crystal, system, theory, remark, result
amorphous In-Ga oxide (In:Ga = 3:1), "O atom (bonded to 4 In; 1.87 Å from the defect) at interstitial H (charge +1; as a hydroxyl; nearest metals In at 2.6 Å, Ga at 2.6 Å, Ga at 2.7 Å, In at 2.9 Å and In at 2.9 Å)", r²SCAN, "such values missed their lab check; a learned potential made the glass; the sign means little, as η is near 1", electric quadrupole coupling constant C_Q of the O-17 nucleus 4.72 MHz; EFG tensor asymmetry 0.97
a-InGaZnO4, "O atom (bonded to 1 In, 2 Ga and 1 Zn; 3.11 Å from the defect) at an O vacancy holding one H (charge -1; as H on metal; the missing O was bonded to 1 In and 2 Ga; nearest metals Ga at 1.7 Å, Ga at 1.8 Å, In at 2.4 Å, Zn at 2.8 Å and Zn at 3.2 Å)", HSE06 on r2SCAN geometries, "such values missed their lab check; a learned potential made the glass; metals trap two of the electrons, and in HSE06 such forms are almost never as stable as charge +1", electric quadrupole coupling constant C_Q of the O-17 nucleus 3.76 MHz
amorphous ternary oxide containing gallium and zinc in a mole ratio of 1 to 1, "O atom (bonded to 1 Ga and 2 Zn; 1.56 Å from the defect) at interstitial H (charge -1; as a hydroxyl; nearest metals Zn at 2.4 Å, Zn at 2.5 Å, Ga at 2.6 Å, Zn at 2.7 Å and Ga at 2.9 Å)", HSE06 on r2SCAN geometries, such values missed their lab check; a learned potential made the glass; metals trap two of the electrons, electric quadrupole coupling constant C_Q of the O-17 nucleus -3.03 MHz
amorphous ternary oxide containing gallium and zinc in a mole ratio of 5 to 1, "O atom (bonded to 2 Ga and 1 Zn at 1.82 to 1.98 Å), defect-free, quenched sample 3", r²SCAN, such values missed their lab check; a learned potential made the glass, electric quadrupole coupling constant C_Q of the O-17 nucleus 6.05 MHz; EFG tensor asymmetry 0.53
amorphous ternary oxide containing gallium and zinc in a mole ratio of 2 to 1, "O atom (bonded to 3 Ga; 2.65 Å from the defect) at interstitial H (charge -1; as H on metal; nearest metals Ga at 1.6 Å, Ga at 2.0 Å, Ga at 2.5 Å, Ga at 3.1 Å and Zn at 3.4 Å)", r²SCAN, such values missed their lab check; a learned potential made the glass; usually not the lowest form at this charge, electric quadrupole coupling constant C_Q of the O-17 nucleus 5.73 MHz; EFG tensor asymmetry 0.26
a-Ga2O3, "O atom (bonded to 3 Ga; 3.00 Å from the defect) at an O vacancy (charge +2; the missing O was bonded to 4 Ga; nearest metals Ga at 2.1 Å, Ga at 2.1 Å, Ga at 2.3 Å, Ga at 2.4 Å and Ga at 3.1 Å)", LAK on r2SCAN geometries, such values missed their lab check; a learned potential made the glass, electric quadrupole coupling constant C_Q of the O-17 nucleus 5.40 MHz
non-crystalline In–Ga–Zn oxide with [In]:[Ga]:[Zn] = 1:1:4, "O atom (bonded to 1 In, 1 Ga and 2 Zn; 1.63 Å from the defect) at an O vacancy (charge +2; the missing O was bonded to 1 Ga and 3 Zn; nearest metals Ga at 1.8 Å, Zn at 2.0 Å, Zn at 2.3 Å, Zn at 2.5 Å and Ga at 2.9 Å)", LAK on r2SCAN geometries, such values missed their lab check; a learned potential made the glass, electric quadrupole coupling constant C_Q of the O-17 nucleus 1.58 MHz
non-crystalline In–Ga–Zn oxide with [In]:[Ga]:[Zn] = 1:3:6, "O atom (bonded to 1 Ga and 3 Zn; 3.60 Å from the defect) at interstitial H (charge +1; as a hydroxyl; nearest metals Zn at 2.3 Å, Ga at 2.5 Å, Ga at 2.6 Å, Zn at 2.7 Å and Ga at 3.1 Å)", LAK on r2SCAN geometries, such values missed their lab check; a learned potential made the glass, electric quadrupole coupling constant C_Q of the O-17 nucleus -2.00 MHz
amorphous ternary oxide containing indium and zinc in a mole ratio of 2 to 1, "O atom (bonded to 1 In and 3 Zn; 3.83 Å from the defect) at interstitial H (charge +1; as a hydroxyl; nearest metals Zn at 2.4 Å, In at 2.5 Å, Zn at 2.5 Å, In at 2.9 Å and Zn at 3.1 Å)", HSE06 on r2SCAN geometries, such values missed their lab check; a learned potential made the glass, electric quadrupole coupling constant C_Q of the O-17 nucleus 2.21 MHz
non-crystalline In–Ga–Zn oxide with [In]:[Ga]:[Zn] = 1:4:1, "O atom (bonded to 3 Ga; 3.48 Å from the defect) at an O vacancy holding two H (charge +2; as one H on metal and a hydroxyl; the missing O was bonded to 2 Ga and 1 Zn; nearest metals Ga at 1.9 Å, Ga at 2.2 Å, Zn at 2.6 Å, Ga at 3.0 Å and Ga at 3.6 Å)", r²SCAN, such values missed their lab check; a learned potential made the glass, electric quadrupole coupling constant C_Q of the O-17 nucleus 5.41 MHz; EFG tensor asymmetry 0.43
non-crystalline In–Ga–Zn oxide with [In]:[Ga]:[Zn] = 4:2:3, "O atom (bonded to 1 In and 3 Zn; 3.74 Å from the defect) at an O vacancy (charge 0; the missing O was bonded to 1 In, 1 Ga and 1 Zn; nearest metals Ga at 1.7 Å, Zn at 1.9 Å, In at 2.4 Å, Zn at 3.0 Å and Zn at 3.5 Å)", r²SCAN, "such values missed their lab check; a learned potential made the glass; the sign means little, as η is near 1", electric quadrupole coupling constant C_Q of the O-17 nucleus -2.07 MHz; EFG tensor asymmetry 0.93
non-crystalline In–Ga–Zn oxide with [In]:[Ga]:[Zn] = 3:1:1, "O atom (bonded to 2 In and 1 Ga; 2.93 Å from the defect) at an O vacancy holding one H (charge +1; as H on metal; the missing O was bonded to 2 In and 1 Ga; nearest metals Ga at 1.8 Å, In at 2.1 Å, In at 2.6 Å, In at 3.2 Å and In at 3.7 Å)", HSE06 on r2SCAN geometries, such values missed their lab check; a learned potential made the glass, electric quadrupole coupling constant C_Q of the O-17 nucleus 6.13 MHz
non-crystalline In–Ga–Zn oxide with [In]:[Ga]:[Zn] = 1:2:1, "O atom (bonded to 2 In, 1 Ga and 1 Zn; 3.08 Å from the defect) at an O vacancy holding two H (charge +2; as one H on metal and a hydroxyl; the missing O was bonded to 2 Ga and 1 Zn; nearest metals Ga at 1.7 Å, Zn at 2.1 Å, Ga at 2.9 Å, Ga at 3.1 Å and Zn at 3.3 Å)", r²SCAN, such values missed their lab check; a learned potential made the glass; includes a lasting rearrangement of the glass, electric quadrupole coupling constant C_Q of the O-17 nucleus -1.74 MHz; EFG tensor asymmetry 0.32
amorphous ternary oxide containing indium and zinc in a mole ratio of 5 to 1, "O atom (bonded to 3 In and 1 Zn; 2.56 Å from the defect) at an O vacancy holding two H (charge 0; as two H on metals; the missing O was bonded to 3 In; nearest metals In at 2.0 Å, In at 2.1 Å, In at 2.2 Å, In at 3.3 Å and Zn at 3.3 Å)", HSE06 on r2SCAN geometries, such values missed their lab check; a learned potential made the glass, electric quadrupole coupling constant C_Q of the O-17 nucleus -2.12 MHz
non-crystalline In–Ga–Zn oxide with [In]:[Ga]:[Zn] = 3:1:2, "O atom (bonded to 2 In, 1 Ga and 1 Zn; 3.72 Å from the defect) at interstitial H (charge +1; as a hydroxyl; nearest metals Zn at 2.4 Å, In at 2.5 Å, Zn at 2.7 Å, In at 2.8 Å and Ga at 2.8 Å)", HSE06 on r2SCAN geometries, such values missed their lab check; a learned potential made the glass, electric quadrupole coupling constant C_Q of the O-17 nucleus 4.52 MHz
non-crystalline In–Ga–Zn oxide with [In]:[Ga]:[Zn] = 2:1:3, "O atom (bonded to 3 In and 1 Zn; to 3 In without the defect; 3.67 Å from the defect) at interstitial H (charge +1; as a hydroxyl; nearest metals Zn at 2.5 Å, Zn at 2.5 Å, Zn at 2.6 Å, In at 2.7 Å and In at 3.2 Å)", HSE06 on r2SCAN geometries, such values missed their lab check; a learned potential made the glass; includes a lasting rearrangement of the glass, electric quadrupole coupling constant C_Q of the O-17 nucleus 1.19 MHz
non-crystalline In–Ga–Zn oxide with [In]:[Ga]:[Zn] = 3:2:1, "O atom (bonded to 2 In and 2 Ga; 3.76 Å from the defect) at interstitial H (charge +1; as a hydroxyl; nearest metals In at 2.5 Å, Zn at 2.5 Å, Zn at 2.8 Å, In at 2.9 Å and In at 3.0 Å)", HSE06 on r2SCAN geometries, such values missed their lab check; a learned potential made the glass, electric quadrupole coupling constant C_Q of the O-17 nucleus 2.89 MHz
amorphous In-Ga oxide (In:Ga = 2:1), "O atom (bonded to 2 In and 1 Ga; 2.89 Å from the defect) at an O vacancy (charge 0; the missing O was bonded to 2 In and 1 Ga; nearest metals Ga at 1.6 Å, In at 2.0 Å, In at 2.6 Å, In at 3.1 Å and In at 3.4 Å)", LAK on r2SCAN geometries, such values missed their lab check; a learned potential made the glass, electric quadrupole coupling constant C_Q of the O-17 nucleus 5.65 MHz
amorphous ternary oxide containing indium and gallium in a mole ratio of 1 to 1, "O atom (bonded to 2 In and 1 Ga; 3.99 Å from the defect) at interstitial H (charge +1; as a hydroxyl; nearest metals In at 2.5 Å, Ga at 2.5 Å, Ga at 2.7 Å, Ga at 3.1 Å and Ga at 3.1 Å)", LAK on r2SCAN geometries, such values missed their lab check; a learned potential made the glass; includes a lasting rearrangement of the glass, electric quadrupole coupling constant C_Q of the O-17 nucleus 5.24 MHz
amorphous In-Ga-Zn oxide (In:Ga:Zn = 2:1:1), "O atom (bonded to 2 In, 1 Ga and 1 Zn; 2.84 Å from the defect) at an O vacancy holding one H (charge +1; as H on metal; the missing O was bonded to 1 In, 2 Ga and 1 Zn; nearest metals Ga at 1.8 Å, Zn at 1.8 Å, In at 2.2 Å, Ga at 2.9 Å and In at 3.7 Å)", r²SCAN, such values missed their lab check; a learned potential made the glass, electric quadrupole coupling constant C_Q of the O-17 nucleus 2.24 MHz; EFG tensor asymmetry 0.60
amorphous In-Ga-Zn oxide (In:Ga:Zn = 4:1:1), "O atom (bonded to 3 In and 1 Ga; 3.37 Å from the defect) at an O vacancy (charge +2; the missing O was bonded to 3 In; nearest metals In at 2.3 Å, In at 2.4 Å, In at 2.8 Å, In at 3.6 Å and In at 3.6 Å)", r²SCAN, "such values missed their lab check; a learned potential made the glass; includes a lasting rearrangement of the glass; the sign means little, as η is near 1", electric quadrupole coupling constant C_Q of the O-17 nucleus -3.79 MHz; EFG tensor asymmetry 0.94
amorphous In-Ga oxide (In:Ga = 1:2), "O atom (bonded to 4 In; 3.37 Å from the defect) at an O vacancy holding one H (charge -1; as H on metal; the missing O was bonded to 2 Ga; nearest metals Ga at 1.4 Å, Ga at 1.7 Å, Ga at 2.6 Å, In at 2.9 Å and In at 3.5 Å)", r²SCAN, "such values missed their lab check; a learned potential made the glass; metals trap two of the electrons, and in HSE06 such forms are almost never as stable as charge +1", electric quadrupole coupling constant C_Q of the O-17 nucleus -3.01 MHz; EFG tensor asymmetry 0.89
amorphous ternary oxide containing gallium and zinc in a mole ratio of 1 to 5, "O atom (bonded to 4 Zn; 3.28 Å from the defect) at an O vacancy holding one H (charge +1; as H on metal; the missing O was bonded to 1 Ga and 2 Zn; nearest metals Ga at 1.8 Å, Zn at 1.9 Å, Zn at 2.4 Å, Zn at 3.3 Å and Zn at 3.6 Å)", HSE06 on r2SCAN geometries, such values missed their lab check; a learned potential made the glass, electric quadrupole coupling constant C_Q of the O-17 nucleus 2.64 MHz
non-crystalline In–Ga–Zn oxide with [In]:[Ga]:[Zn] = 2:3:1, "O atom (bonded to 2 In and 1 Zn; 3.78 Å from the defect) at interstitial H (charge -1; as a hydroxyl; nearest metals Zn at 2.3 Å, Ga at 2.5 Å, In at 2.7 Å, In at 3.0 Å and Ga at 3.1 Å)", r²SCAN, "such values missed their lab check; a learned potential made the glass; it may ionize in a larger cell; metals trap two of the electrons, and in HSE06 such forms are almost never as stable as charge +1; includes a lasting rearrangement of the glass", electric quadrupole coupling constant C_Q of the O-17 nucleus 4.44 MHz; EFG tensor asymmetry 0.42